Calculated properties

Formula  Symmetry  System  Functional  Remark  Substitution energy [eV]
Hg7STe6  I-4m2, tetragonal  Cu_Hg (site 4 of 4), 1 out of 14  HSE06  -  0.54
LiLa2FeO6  R-3, rhombohedral  Lu_La, 1 out of 8  r²SCAN  not the ground state  0.84
Rb2CrH5  P4/mmm, tetragonal  Cd_Cr, 1 out of 4  HSE06  not the ground state  2.28
MgTiGa2  P4/mmm  Sn substituting for Mg, 1 in 8  r2SCAN+D3(BJ)-ATM  doubtful: it includes the strain energy of another functional's geometry  0.96
GaAl4PAs4  P1  Sb substituting for As (site 4 of 4), 1 in 12  PBEsol  -  0.86
Ag2SnBiTe4  P2/m, monoclinic  Si_Bi, 1 out of 4  HSE06  -  1.12
Sc4SiTe3  I4/mmm, tetragonal  Ni_Si, 1 out of 4  MACE-MPA-0 (machine-learned potential)  -  1.17
Bi4Si3O12  I-43d  Re substituting for Bi, 1 in 8  PBEsol  -  3.91
BaZn2Sb2  I4/mmm, tetragonal  Si_Sb, 1 out of 10  WC  doubtful: it includes the strain energy of another functional's geometry  0.40
chalcopyrite copper aluminum disulfide  -  Te_Cu, 1 out of 8  r²SCAN  -  3.59
Rh2Cu5  P-1, triclinic  Au_Cu (next to 8 Cu and 4 Rh), 1 out of 20  PET-MAD-S 1.6 (machine-learned potential)  -  0.23
Ag4TiTe4  I-42m, tetragonal  Hf_Ti, 1 out of 4  r²SCAN  -  -0.36
platinum(II) sulfide (PtS)  P42/m, tetragonal  B_Pt (site 1 of 3), 1 out of 16  PET-OMat-S (machine-learned potential)  -  2.57
CaYRhPd  F-43m, cubic  Au_Pd, 1 out of 8  PBEsol  -  -0.12
Cs2OsO2F4  I4/mmm, tetragonal  S_O, 1 out of 8  MS1  doubtful: it includes the strain energy of another functional's geometry  2.47
Heusler MnCo2Si  Fm-3m  Rh substituting for Mn, 1 in 8  r²SCAN  -  1.50
Ga3AlN3P  R3m, rhombohedral  O_N, 1 out of 12  PBEsol  doubtful: the cell isn't fully relaxed  -2.31
wolframite InTaO4  P2/c  Ge substituting for Ta, 1 in 4  PBEsol  -  6.69
ordered PdNiGe1.25Si0.75  Pm, monoclinic  Al_Ni (next to 5 Ge, 3 Ni, 1 Pd and 1 Si), 1 out of 8  r²SCAN  -  1.35
Cr3Ni  Pm-3n, cubic  Au_Ni, 1 out of 8  PET-OMat-S (machine-learned potential)  -  1.16
LaSbP2  Cm, monoclinic  Ba_La, 1 out of 9  BEEF-vdW  doubtful: it includes the strain energy of another functional's geometry  1.59
HfSnPtS6  -  Bi_Pt in a sheet, 1 out of 4  LDA  doubtful: it includes the strain energy of another functional's geometry  1.30
stephanite (Ag5SbS4)  -  Mg_Sb, 1 out of 4  PBEsol  -  -1.00
TiTaMoRu  F-43m, cubic  Bi_Ta, 1 out of 8  r2SCAN+D3(BJ)-ATM  -  2.22